Compound, Symmetry, Case, Theory, Remark, Formation energy [eV/atom]
Ta3WSi8, "Immm, orthorhombic", -, GGA-PBE, -, -0.4
GeSb2S4, -, isolated sheet, PET-MAD-S 1.6 (machine-learned potential), doubtful: it includes the strain energy of another functional's geometry, -0.2
HfTa2Nb2N5, Amm2, -, GGA-PBEsol, -, -1.3
PbRu2TiO6, "R3, rhombohedral", -, GGA-PBEsol, -, -1.5
In2BAl2N5, "R3m, rhombohedral", -, LDA, -, -0.7
La2YLuO6, "Pm, monoclinic", -, r²SCAN, doubtful: it includes the strain energy of another functional's geometry, -3.8
Ta3SnS6, "P6_3/mcm, hexagonal", -, MACE-MPA-0 (machine-learned potential), -, -1.0
TiTa2Co3, "P-3, trigonal", -, GGA-PBE, -, -0.2